Compound & Case & Method & Remark & Nuclear quadrupole coupling constant C_Q of ⁷¹Ga [MHz] \\
\hline
am-Ga$_{2}$O$_{3}$ & Ga atom (bonded to 4 O; 3.29 Å from the defect) at an O vacancy (charge 0; the missing O was bonded to 3 Ga; nearest metals Ga at 1.4 Å, Ga at 1.7 Å, Ga at 2.3 Å, Ga at 3.3 Å and Ga at 3.4 Å) & HSE06 on r2SCAN geometries & such values missed their lab check; a learned potential made the glass; includes a lasting rearrangement of the glass & -16.1 \\
a-In-Ga-O (cation ratio In:Ga = 1:5) & Ga atom (bonded to 5 O; 3.73 Å from the defect) at an O vacancy holding one H (charge -1; as H on metal; the missing O was bonded to 3 Ga; nearest metals Ga at 1.8 Å, Ga at 1.8 Å, Ga at 2.0 Å, Ga at 3.3 Å and Ga at 3.6 Å) & HSE06 on r2SCAN geometries & such values missed their lab check; a learned potential made the glass; metals trap two of the electrons, and in HSE06 such forms are almost never as stable as charge +1 & 17.4 \\